Calculated properties

RPBE//rev-vdW-DF2 gives Ru(10-15) with adsorbed cyclo-C(CC)CCCHCHCH (remark: the same calculation in rev-vdW-DF2 missed its lab check) a formation energy referenced to gas-phase CH4 and H2 of 10.70 eV.
optB88-vdW//rev-vdW-DF2 predicts that atomic Al adsorbate/Mo(111) system (remark: the same calculation in rev-vdW-DF2 missed its lab check) has a formation energy with solid elemental Al as reference of -1.38 eV.
optB88-vdW//rev-vdW-DF2 predicts that cyclo[CH(SiCl)CHCHCHCH]/Mo3Si(110) adsorption system (Si-terminated surface) (remark: the same calculation in rev-vdW-DF2 missed its lab check) has an energy of formation from HCl(g), SiH4(g), CH4(g) and H2(g) of 3.64 eV.
r²SCAN gives nitrogen substituting for oxygen in amorphous InGaZnO4 (at an O site originally bonded to Ga at 1.93 Å, Zn at 1.95 Å, Ga at 1.97 Å, Fermi level at the conduction band minimum, against ½N2 and ½O2) (remark: a learned potential made the glass; not checked against measurements, and a related check on crystals missed; one site in one model) a defect formation energy, q = -1 of 4.34 eV.